Compound & Symmetry & Case & Theory & Remark & Result \\
\hline
Pd & Fm3̄m & oxygen interstitial (Oᵢ), lowest-energy site, O coordinated by 4 Pd, O from H₂O with H₂ released & PBEsol on rescaled r2SCAN geometries & the same calculation in r2SCAN missed its lab check on heats of solution; run without spin, though r2SCAN would give the crystal moments & heat of solution without zero-point correction 3.46 eV; solution energy E_sol with r²SCAN ZPE 3.26 eV \\
one Br atom filling a single Al vacancy 2.1 Å beneath the Al/Co-terminated (110) facet of CoAl & - & - & BEEF-vdW on rescaled rev-vdW-DF2 geometries & the same calculation in rev-vdW-DF2 missed its lab check on pure metals & ΔE for host + HBr(g) → host with Br replacing one Al + ½ H₂(g) + Al(s) 5.00 eV; impurity segregation energy, E(this site) − E(same site type 4.1 Å deep) -0.75 eV \\
amorphous indium gallium zinc oxide (In:Ga:Zn = 2:3:1 in atomic ratio) with interstitial oxygen & - & where the defect of charge 0 is a peroxide species, first O coordinated to Ga at 1.97 Å and In at 2.33 and 2.58 Å, second to In at 2.29 and 2.43 Å & HSE06 & a learned potential made the glass; not checked against measurements, and a related check on crystals missed; the RPA puts such levels lower in energy; one site in one model & (2-/0) transition level below the conduction band 1.26 eV \\
isolated slab with 8 metal-atom layers built from bulk P42/nmc ZrO₂ in the (112) orientation & - & Miller indices referred to a 3.6 × 3.6 × 5.2 Å cell, 4 H₂O adsorbed per 37 Å² surface cell on each side & r2SCAN+rVV10 & not checked against measurements; it may have no barrier to the lower form; sensitive to the arrangement of H; only metastable; the k-mesh can miss a band edge & average bulk-based EA of the two surfaces 1.77 eV \\
amorphous InGaZnO4 (cooled at 3 K/ps) & - & O atom (bonded to 1 In and 2 Ga at 1.84 to 2.20 Å), defect-free, quenched sample 2 & LAK on r2SCAN geometries & such values missed their lab check; a learned potential made the glass & oxygen-17 quadrupolar coupling C_Q 4.34 MHz \\
amorphous Ga-Zn oxide (Ga:Zn = 1:5) & - & Zn atom (neighbours O at 1.92, 1.98 and 2.02 Å; H at 1.72 Å; nearest metal Ga at 2.96 Å; 1.72 Å from the defect) at an O vacancy holding one H (charge 0; as H on metal; the missing O was bonded to 1 Ga and 3 Zn; nearest metals Ga at 1.7 Å, Zn at 2.0 Å, Zn at 2.0 Å, Zn at 2.2 Å and Zn at 3.1 Å) & LAK on r2SCAN geometries & a learned potential made the glass; this form is never the stable one in HSE06 & s-orbital spin population in the atom's PAW sphere 0.002 electrons; p-projected spin density integrated over the atomic PAW sphere 0.005 electrons; d-orbital spin population in the atom's PAW sphere 0.004 electrons \\
free pair of neutral bromine and krypton atoms & - & collision: head-on, energy: CM frame, electronic state: lowest found & scalar-relativistic r2SCAN & not checked against measurements & minimum interatomic separation R_min in a collision at 1 eV 2.372 Å; minimum interatomic separation R_min in a collision at 3 eV 2.109 Å; minimum interatomic separation R_min in a collision at 10 eV 1.781 Å; minimum interatomic separation R_min in a collision at 30 eV 1.460 Å; minimum interatomic separation R_min in a collision at 100 eV 1.137 Å; minimum interatomic separation R_min in a collision at 300 eV 0.859 Å \\
gas-phase dissociation NMe2 → MeN=CH2 + H & - & parent molecule: dimethylaminyl radical & B2GP-PLYP-D3(BJ)//ωB97X-D3(BJ) & not checked against measurements & bond dissociation energy (BDE) at 0 K 1.40 eV \\